Calculated properties

When the (010) surface of Ti3CN2 (space group Immm) is calculated with BEEF-vdW, on RPBE's structures, the ΔE_ads of H* (DFT, BEEF-vdW) is 0.22 eV.